Computed values

Compound  Space group  System  Method  Remark  Calculated band gap [eV]
ordered K1.5Li0.5O  No. 224  at 16 GPa  r²SCAN  -  2.79
Cd6SSe3Te2  No. 156  -  GGA-PBEsol  doubtful: the gap is so narrow that the bands may be crossed or inverted  0.03